{"compound": "(2×1)-reconstructed Ge(100) surface with each dimer atom capped by a single H", "system": "etch step (*Ge)2(*GeH)GeF + HF(g) → (*Ge)(*GeH)GeF2 + *GeH (HF breaking the Ge-Ge back bond), 1.28 nm² cell", "method": "transition-state theory on RPBE//r2SCAN+rVV10", "remark": "r2SCAN+rVV10 missed its lab check on barriers", "log10 of the rate of crossing the barrier in s⁻¹ (from the gas at 1 Torr, per free site, 25 °C)": -21.5, "log10 of the rate of crossing the barrier in s⁻¹ (from the gas at 1 Torr, per free site, 250 °C)": -11.1, "log10 of the rate of crossing the barrier in s⁻¹ (from the gas at 1 Torr, per free site, 600 °C)": -5.5, "log10 of the rate constant of crossing the barrier in s⁻¹ (from the adsorbed state, 25 °C)": -14.5}
{"compound": "m-HfO2(-111) fluorinated to 18.3 F per nm²", "system": "ligand transfer F* + AlCl(CH3)2 → Cl* + AlF(CH3)2, which hands Cl to a top Hf atom (originally bonded to 5 F and 3 O), 1.31 nm² cell", "method": "ωB97M-V//r2SCAN+rVV10", "remark": "not checked against measurements; the starting site has a lower form; the surface is metastable, as it has a lower form", "adsorption energy before reaction (negative if bound) [eV]": -1.50, "reaction energy (from the separated reactants to the adsorbed products, before desorption) [eV]": -1.09}
{"compound": "hydroxylated α-Al2O3(0001) slab carrying 15.3 bridging OH groups per square nanometer of surface", "system": "Ti atom (bonded to 4 Cl, and to 3 O of the surface) of intact adsorbed TiCl4, coverage 0.73 per nm²", "method": "r2SCAN ΔSCF on r2SCAN+rVV10 geometries", "remark": "its lab check passed, but had no case like this; its calibration, in a metal, may not carry over; less sure, as electrons probably drifted into a level that the hole pulls down; less sure for a transition metal in a compound", "core-level Ti 2p3/2 binding energy (from the vacuum level of the adsorbate-free surface, calibrated to one measured line) [eV]": 462.08}
{"compound": "Ru", "space_group": "#194", "system": "Se on Ru's site at the I1 stacking fault on (0001)", "method": "r²SCAN", "remark": "this method missed its lab check; the reference site may not be converged", "change in the fault energy per 1% of sites (estimated for a dilute random solution) [mJ/m²]": -26.4}
{"compound": "NTa", "space_group": "#187", "system": "dissolved Ti, rich limits set by the pure elements or spontaneous vacancies, ignoring other compounds", "method": "r²SCAN", "remark": "this method missed its lab check; this route is in doubt", "equilibrium activation energy of diffusion by Ta vacancies, from its most stable site (Ta-rich) [eV]": 7.19, "equilibrium activation energy of diffusion by Ta vacancies, from its most stable site (N-rich) [eV]": 4.54}
{"compound": "tricarbonyl(1,3-cyclohexadiene)ruthenium adsorbed on amorphous Si2N2O with 1.7 NH2, 3.4 OH and 3.4 NH per nm²", "system": "coverage 0.85 per nm², intact", "method": "RPBE-D3//r2SCAN+rVV10", "remark": "not checked against measurements; one small patch, and a learned potential made the glass; the surface is metastable, as it has a lower form", "adsorption energy (negative if bound) [eV]": -0.81}
{"compound": "gaseous Hf(NMe2)3(OMe)⁺", "system": "doublet, cation of: tris(dimethylamido)(methoxo)hafnium", "method": "ωB97X-D3(BJ)", "shortest Hf-N distance (center to ligand) [Å]": 2.001, "longest Hf-N distance (center to ligand) [Å]": 2.239, "Hf-O distance [Å]": 1.909, "smallest N-Hf-N angle [degrees]": 99, "largest N-Hf-N angle [degrees]": 116, "smallest N-Hf-O angle [degrees]": 105}
{"compound": "Al vacancy on the Al-terminated (111) surface of CsCl-type RhAl", "system": "ideal cut, lowest-energy termination", "method": "PBEsol", "remark": "not checked against measurements; this ideal face wouldn't be stable in equilibrium", "effective formation energy (against the bulk, stoichiometric crystal at 300 °C) [eV]": 0.70}
{"compound": "AlSb", "system": "Co_{Al} center", "method": "HSE06", "distance from the Co atom to its nearest neighbour, Sb (charge 0) [Å]": 2.60, "displacement of the Co atom from the lattice site (charge 0) [Å]": 0.03, "distance from the Co atom to its nearest neighbour, Sb (charge -1) [Å]": 2.61, "displacement of the Co atom from the lattice site (charge -1) [Å]": 0.04, "distance from the Co atom to its nearest neighbour, Sb (charge -2) [Å]": 2.55, "displacement of the Co atom from the lattice site (charge -2) [Å]": 0.10}
{"compound": "hydrogen abstraction from CH3CH2OH* by hfac* yielding CH3CH2O* and Hhfac* on the (111) face of rhodium", "system": "Hhfac: hexafluoroacetylacetone (enol), hfac: hexafluoroacetylacetonate", "method": "r2SCAN+rVV10//rev-vdW-DF2", "remark": "the same calculation in rev-vdW-DF2 missed its lab check; a lower minimum lies just before the saddle; the slab's lower magnetic state isn't used", "activation barrier from the separately adsorbed reactants [eV]": 0.09}
{"compound": "Cl⁻ + MnO2⁺ ion-pair channel of gas-phase MnO2Cl under electron impact", "method": "CCSD(T)//ωB97X-D3(BJ)", "remark": "not checked against measurements; some of this molecule's thresholds have a large triples correction; a ground state's spin is unsure; spin-contaminated", "thermochemical threshold energy at 0 K [eV]": 9.93}
{"compound": "polar Pca2₁ phase of ZrO2 with 3.12 cat.% Mg and compensating vacancies on 1.56% of O sites", "system": "clamped to the polar phase's (001) plane at +2% biaxial strain, in its own lowest orientation, one quasi-random Zr31MgO63 cell", "method": "LDA", "remark": "not checked against measurements", "shortest edge of the pseudocubic cell [Å]": 4.949, "middle edge of the pseudocubic cell [Å]": 5.115, "longest edge of the pseudocubic cell [Å]": 5.307}